[optB88-vdW//rev-vdW-DF2] SiH₂F(a) → SiH₂(a) + F(a) on the Si-terminated (111) face of CoSi₂ (remark: the same calculation in rev-vdW-DF2 missed its lab check): energy barrier for the surface reaction from the adsorbed initial state = 0.43 eV
[RPBE-D3//r²SCAN+rVV10] SiH(NMe2)3 adsorbed on fluorinated monoclinic ZrO2(-111), with 18.0 F per nm², molecularly adsorbed at 0.75 per nm² (remark: not checked against measurements; the surface is metastable, as it has a lower form): ΔE_ads (negative means binding) = -0.69 eV
[RPBE//rev-vdW-DF2] O₂* → 2 O* on O-precovered Ru(0001) (5.9 O/nm²), surface cell area 1.02 nm² (remark: not checked against measurements): reaction energy with each species adsorbed separately = -2.65 eV
[ωB97X-D3(BJ)] gaseous Cu(OtBu)⁺, doublet, cation of: (tert-butoxo)copper: distance between Cu and O = 1.883 angstrom
[HSE06] cubic Dy₂O₃, Ca-for-Dy substitution, site 8a, first coordination shell 6 × O, average site–O distance 2.28 Å: nearest-neighbour Ca–O distance, charge state +2 = 2.19 angstrom, off-centre displacement of the Ca atom at charge +2 = 0.38 angstrom, nearest-neighbour Ca–O distance, charge state +1 = 2.21 angstrom, off-centre displacement of the Ca atom at charge +1 = 0.33 angstrom, nearest-neighbour Ca–O distance, charge state 0 = 2.27 angstrom, off-centre displacement of the Ca atom at charge 0 = 0.09 angstrom
[scalar-relativistic r²SCAN] two-atom system of uncharged Y and Hg in free space, lab energies for Y on stationary Hg, classical scattering off the repulsive wall of the lowest electronic state found (remark: not checked against measurements): nuclear contribution to the stopping cross section at 144 eV = 333 eV Å², nuclear contribution to the stopping cross section at 433 eV = 641 eV Å², nuclear contribution to the stopping cross section at 1443 eV = 1230 eV Å², nuclear contribution to the stopping cross section at 4330 eV = 2040 eV Å²
[r2SCAN] wurtzite AlN with Y on 25% of the cation sites, stress-free, one quasi-random Al36Y12N48 cell, single domain (remark: the same calculation in r2SCAN+rVV10 missed its lab check): piezoelectric modulus d33 = 11.6 pm/V, piezoelectric modulus d31 = -5.0 pm/V, piezoelectric modulus d15 = -4.6 pm/V, d33,f of a substrate-clamped film along the c axis = 7.11 pm/V
[r²SCAN+rVV10] a shorted capacitor of wurtzite Al0.67Sc0.33N (0001) between W(110) electrodes, 8 cation planes thick, ordered alloy with zigzag chains of the rarer cation, bcc W strained to fit the film, abrupt single-domain model (remark: not checked against measurements): out-of-plane polarization change ΔPz from the layered hexagonal phase to the film-center structure at zero field = 109.4 μC/cm2, mid-film electric displacement = 110.9 μC/cm2, out-of-plane strain εzz in the middle of the film (vs. bulk at the same in-plane lattice constants) = 0.4 %, mean out-of-plane polar cation–anion off-centring in the bulk material = 0.50 angstrom